atomic H adsorbed on Ru/Si-terminated CsCl-type RuSi(110) precovered with 9.3 SiCl per nm², A = 0.97 nm² | rev-vdW-DF2 (remark: the surface itself rearranges; an adsorbed state may be short-lived; the layer has a lower arrangement that the search missed) | shortest H–Ru bond length between adsorbate and surface 1.65 angstrom